First-principles data

compound  symmetry  system  functional  remark  ΔEf [eV]
Ga8Cu4Y  C2/m, no. 12  neutral carbon in an interstitial position, relative to the pure elements, supercell of 26 atoms  HSE  doubtful: it includes the strain energy of another functional's geometry  2.52
Ga6Hf10C  P-31m, no. 162  neutral vacant hafnium site (site 3 of 3), relative to the pure elements, supercell of 34 atoms  HSE  doubtful: it includes the strain energy of another functional's geometry  4.44